First-principles data

[PBE0] InGaZnO4 (P2/m), W on In's site next to interstitial F, an ordered alloy: E(2+/1+) - E_VBM = 2.69 eV
[HSE06] monoclinic Al7BN8 (Cm), N_B center: E(2+/1+) - E_VBM = 0.79 eV, E_CBM - E(2+/1+) = 4.26 eV, E(1+/0) - E_VBM = 1.90 eV, E_CBM - E(1+/0) = 3.16 eV, E(0/1−) - E_VBM = 1.94 eV, E_CBM - E(0/1−) = 3.12 eV
[DD-RSH-CAM] triclinic K2Zn(H2P2O7)2·2H2O (P-1), V_K center (remark: further charges may be stable): E(0/1−) - E_VBM = 3.30 eV, E_CBM - E(0/1−) = 7.10 eV
[DD-RSH-CAM] chalcopyrite CuGaTe2 (I-42d), V_Te center (remark: further charges may be stable): E(0/2−) - E_VBM = 0.96 eV, E_CBM - E(0/2−) = 0.78 eV